{"formula": "reaction SiF2(NH2)(g) + e⁻ → SiF2(g) + NH2⁻(g)", "xc": "CCSD(T)//ωB97X-D3(BJ)", "remark": "not checked against measurements", "thermochemical threshold E_th(0 K) [eV]": 1.80}
{"formula": "the gas-phase ion-pair formation e⁻ + OsO2Cl → OsO2⁺ + Cl⁻ + e⁻", "xc": "ωB97M-V//ωB97X-D3(BJ)", "remark": "not checked against measurements; spin-contaminated", "thermochemical threshold E_th(0 K) [eV]": 10.50}
{"formula": "dissociative electron attachment to gas-phase YFCl2 yielding Cl⁻ and YFCl", "xc": "B2GP-PLYP-D3(BJ)//ωB97X-D3(BJ)", "remark": "not checked against measurements", "thermochemical threshold E_th(0 K) [eV]": 1.73}
{"formula": "dissociative electron attachment to gas-phase VOCl2 yielding O⁻ and VCl2", "xc": "r2SCAN-D4//ωB97X-D3(BJ)", "remark": "not checked against measurements", "thermochemical threshold E_th(0 K) [eV]": 4.75}
{"formula": "gas-phase ion-pair formation e⁻ + YCl2(OiPr) → YCl2⁻ + OiPr⁺ (rearranged) + e⁻", "xc": "B2GP-PLYP-D3(BJ)//ωB97X-D3(BJ)", "remark": "not checked against measurements", "thermochemical threshold E_th(0 K) [eV]": 9.21}
{"formula": "gas-phase dissociative ionization e⁻ + AlMe2Br → AlMeBr⁺ + CH3 + 2 e⁻", "xc": "B2GP-PLYP-D3(BJ)//ωB97X-D3(BJ)", "remark": "not checked against measurements", "thermochemical threshold E_th(0 K) [eV]": 10.24}
{"formula": "gas-phase dissociative ionization e⁻ + ZnCl(hmds) → Zn(hmds)⁺ + Cl + 2 e⁻", "case": "hmds: bis(trimethylsilyl)amido", "xc": "PBE0-D3(BJ)//ωB97X-D3(BJ)", "remark": "not checked against measurements", "thermochemical threshold E_th(0 K) [eV]": 11.81}
{"formula": "gas-phase NH2⁺ formation via e⁻ + YH2(NH2) → YH2 + NH2⁺ + 2e⁻", "xc": "r2SCAN-D4//ωB97X-D3(BJ)", "remark": "not checked against measurements", "thermochemical threshold E_th(0 K) [eV]": 15.26}